r2SCAN gives wurtzite-kesterite copper zinc germanium sulfide an energy given off on taking up O2 of 5.03 eV per molecule and a mass that the first step takes up as O2 of 1.6 %. r2SCAN+rVV10 gives CuMg2InSe4 in Cm (remark: the crystal is unstable) an energy given off on taking up O2 of 7.06 eV per molecule. r2SCAN+rVV10 gives CuKTe3 in P2_1/m, no. 11 (remark: the crystal is unstable) an energy given off on taking up O2 of 5.78 eV per molecule. r2SCAN predicts that AcO3Pd in Pnma, no. 62 (remark: the crystal is unstable) has an energy given off on taking up O2 of 1.19 eV per molecule. HSEsol predicts that K2Sb2Te5Zn in P2_1/m, no. 11 (remark: the crystal is unstable) has an energy given off on taking up O2 of 4.46 eV per molecule. r2SCAN+rVV10 predicts that Mo5S16 in P1, no. 1 (remark: the crystal is unstable) has an energy given off on taking up O2 of 3.75 eV per molecule.